| Compound | Space group | Case | Functional | Remark | Result |
|---|---|---|---|---|---|
| AgCu3(11-20) | R-3m, No. 166 | 5.3 Å thick layer | r²SCAN+D3(BJ)-ATM | - | work function Φ 4.31 eV |
| Ca3STe2 | P63/mmc, No. 194 | - | PBEsol | - | electron effective mass 0.44 m_e |
| Ba2Au4Ga3Sb | C222, No. 21 | La atom occupying a Ba lattice site, sublattice concentration 1/6 | HSE12s | - | average DOS within approximately ±0.4 eV of the Fermi level 0.436 states/eV per atom |
| HfS2Cl2 | C2/m, No. 12 | - | HSE06+D3 | - | mean interlayer spacing ⟨d⟩ 6.340 Å |
| TiNb2Ru3 | P-3m1 | (11-20) surface, 6.6 Å film | PBEsol | - | work function Φ 4.60 eV |
| Fe2Si3 | P-3m1, No. 164 | Ru atom occupying a Fe lattice site, sublattice concentration 1/18 | r2SCAN | - | average DOS within approximately ±0.4 eV of the Fermi level 0.580 states/eV per atom |
| Fe3CoNi6(010) | P21/m, No. 11 | 4.0 Å thick layer | r²SCAN+rVV10 | doubtful: it includes the strain energy of another functional's geometry | γ_surf 2.47 J m⁻² |
| Zr5Zn | P4/mmm, No. 123 | - | r2SCAN | - | average DOS within approximately ±0.4 eV of the Fermi level 1.128 states/eV per atom |